clean (010)-oriented α-MoO3 slab, ligand transfer O* + MoF6 → O-MoF5* + F*, which hands F to a top Mo atom (originally bonded to 6 O), 1.29 nm² cell by r²SCAN+rVV10 (remark: the slab may be too thin) => F-Mo distance of the newly formed bond in the product 1.90 Å, Mo-O distance of the newly formed bond in the product 1.86 Å